Compound	Symmetry	Case	Functional	Remark	Formation energy with Fermi level in mid gap [eV]	Most stable charge with Fermi level in mid gap [e]
3C-silicon carbide	#216	Ni atom occupying a Si lattice site, each chemical potential set to the energy per atom of the pure element	r²SCAN with HSE06 band edges	not checked against measurements	4.37	0.00